Computed values

Crystal & Symmetry & Case & Method & Remark & Result \\
\hline
silicon dangling bond with two Si neighbors and one O neighbor, near the interface between Si(001) and Al₂O₃ & - & 0.6 Å into the Si from interface 2, the lower (001) face of Si against Al2O3, total charge 0, reaction: Si• + H2O → Si-OH + H & HISS & one path at one site in one model; the molecule starts bonded to another atom; the released atom ends up bonded, not free; an end point may not be fully relaxed; not checked against measurements & initial-state energy on the reaction path, measured from the bare neutral dangling bond and isolated H₂O -0.96 eV \\
substrate-free ZrO₂ film 5 cation layers thick, cut parallel to the (011) plane of the antipolar Pbca crystal & - & hkl relative to a 10.1 Å × 5.3 Å × 5.1 Å cell, unpassivated & LDA on r2SCAN+rVV10 geometries & not checked against measurements & E_surf (mean of both faces) 1.86 J/m2; energy with respect to the bulk monoclinic (P21/c) phase 884.2 meV per cation; relative energy of the parent bulk polymorph, referenced to bulk monoclinic P21/c 26.4 meV per cation; magnitude of the vacuum-level step across the film 0.01 eV \\
adsorbed BCl₃ on Rh(111) & - & - & r2SCAN+rVV10//rev-vdW-DF2 & the same calculation in rev-vdW-DF2 missed its lab check on binding energies; the slab's lower magnetic state isn't used & Gibbs free energy change on adsorption (harmonic) at 200 °C and 10 Pa -0.54 eV; Gibbs free energy change on adsorption (harmonic) at 300 °C and 10 Pa -0.30 eV; Gibbs free energy change on adsorption (harmonic) at 400 °C and 10 Pa -0.05 eV \\
benzene adsorbed on dried amorphous SiO2, with strained, exposed Si and 1.4 free OH per nm² & - & molecular adsorption, coverage 0.69 nm⁻² & ωB97M-V//r2SCAN+rVV10 & the same calculation in r2SCAN+rVV10 missed its lab check; one small patch, and a learned potential made the glass; the surface is metastable, as it has a lower form & Ead (negative values indicate attraction to the surface) -0.71 eV \\
Ir & Fm-3m & Cu on Ir's site at the coherent twin boundary on (111) & DFT-r2SCAN & not checked against measurements & ΔE_seg (site adjacent to the fault plane, nearest position, negative = segregation favored) -0.182 eV \\
bare Mo(110) & - & C atom (bonded to 2 H and 2 C; C-C 1.52 Å) of intact adsorbed BuNH2, coverage 0.89 per nm² & r2SCAN ΔSCF on r2SCAN+rVV10 geometries & its lab check passed, but had no case like this; the hole is probably overscreened in this small cell & C 1s BE (vs. EF, one-point calibration to experiment) 285.19 eV \\
bixbyite In₂O₃ & - & V(In)–Hᵢ complex, q = -2, point group C1 & PBEsol at r2SCAN's lattice & - & H-O bond distance at the defect site 1.016 angstrom; d(H···O) from the defect H to the closest acceptor it faces 1.798 angstrom \\
the gas-phase dissociative electron attachment e⁻ + NMe3 → CH2NMe2 + H⁻ & - & parent molecule: trimethylamine & r2SCAN-D4//ωB97X-D3(BJ) & not checked against measurements & thermochemical reaction threshold ΔE(0 K) 3.02 eV \\
CH₃CH₂OH* + F* → CH₃CH₂O* + HF* on Ru(0001) & - & - & rev-vdW-DF2 & - & transition-state O–H bond length for the bond being broken 2.06 angstrom; transition-state H–F distance for the bond being formed 0.96 angstrom; TS imaginary mode frequency with a frozen slab (absolute value) 242 1/cm; q_Bader(ads) at the TS -0.55 e; ΔZPE‡ (forward) -0.05 eV \\
beta-Si₃N₄ & - & Nᵢ, charge -2, spin 1/2, about C1 symmetry, nucleus: N with 3 Si at 1.69 to 1.74 Å, 4.23 Å from the atom with the most spin & DFT-HSE06 & this charge is never the stable one & ¹⁴N isotropic hyperfine coupling constant 2.91 MHz; b(¹⁴N) in A∥ = a + 2b 1.04 MHz; ¹⁴N nuclear quadrupole coupling constant -2.29 MHz; EFG asymmetry parameter η 0.43; N↑ − N↓ in the atom's Voronoi cell 0.018 electrons; integrated s spin density inside the atomic PAW sphere 0.001 electrons \\
cluster of 5 Al atoms on a single layer of 1T-PtSe₂ & - & no chemical reaction with the support & r2SCAN+rVV10 & this method missed its lab check; rests on an intact structure that is metastable against reacting with the surface; the flat form isn't level & energy of the heaped or upright form less the flat-lying form -0.02 eV \\
Cu₂O(100) with 5.6×10¹⁴ cm⁻² bridging OH (copper native oxide model) & - & reaction O-H* + HfCp2Cl2 → O-Hf(C5H5)2Cl* + HCl (HfCp2Cl2 = dichlorobis(cyclopentadienyl)hafnium), 1.43 nm² supercell, gas pressure 10 Pa & transition-state theory on rev-vdW-DF2//r2SCAN+rVV10 & this method missed its lab check on sticking probabilities & log₁₀ of the net reaction rate per surface site (s⁻¹) at 150 °C, side reactions ignored 2.5; log₁₀ of the net reaction rate per surface site (s⁻¹) at 250 °C, side reactions ignored 1.7; log₁₀ of the net reaction rate per surface site (s⁻¹) at 350 °C, side reactions ignored 1.1; log₁₀ of the net reaction rate per surface site (s⁻¹) at 450 °C, side reactions ignored 0.8 \\